Calculated properties

LaPdAu in Cmcm, (101) surface; r2SCAN; surface energy 0.8 J/m²
PaZn3 in P63/mmc, (20-21) surface; r2SCAN; surface energy 1.5 J/m²
Cd4 O1 S3 in Pmn2<sub>1</sub>, orthorhombic, (210) surface; r2SCAN+rVV10; surface energy 0.6 J/m²
Be1 N4 Si2 Zn1 in Pc, monoclinic, (012) surface; r2SCAN; surface energy 2.3 J/m²
As3 Rh4 Si1 in Pm, monoclinic, (101) surface; r2SCAN; surface energy 1.3 J/m²
Pt3 Tb1 Zn2 in P6<sub>3</sub>/mmc, hexagonal, (21-30) surface; r2SCAN; surface energy 1.5 J/m²
Au2 In3 Li3 in R3m, rhombohedral, (0001) surface; r2SCAN+rVV10; surface energy 0.9 J/m²
Au1 Li1 S1 in Fddd, orthorhombic, (131) surface; r2SCAN; surface energy 0.5 J/m²
strontium zinc tantalate in P-3m1, trigonal, (01-12) surface; r2SCAN; surface energy 1.1 J/m²
Ba3 Mo1 N4 in Pbca, orthorhombic, (021) surface; r2SCAN; surface energy 0.6 J/m²
Y3Ni3Ga8 in Immm, (011) surface, no spin; r2SCAN; surface energy 1.4 J/m²
Pr5 Sn3 in P6<sub>3</sub>/mcm, hexagonal, (0001) surface; r2SCAN; surface energy 0.8 J/m²